Calculated properties

compound & space group & case & theory & result \\
\hline
Hf$_5$SiN$_8$ & F$\bar{4}$3m, cubic & neutral Hf vacancy (4-fold site), relative to the pure elements, supercell of 28 atoms & PBE & formation energy 11.87 eV \\
TiAg$_3$ (1 1 1) surface & Pm$\bar{3}$m, cubic & 4.7 Å thick & LDA & work function 4.58 eV \\
pyrochlore Lu$_2$Zr$_2$O$_7$ & Fd$\bar{3}$m, cubic & - & PBE & hole mass (harmonic mean over directions) 1.290 m_e \\
TaW$_2$MoN$_4$ & P3m1, trigonal & neutral Ta vacancy, supercell size: 32 atoms & PBEsol & mean outward shift of the defect site's first shell of neighbours -0.240 Å; largest shift of a host atom 1.475 Å \\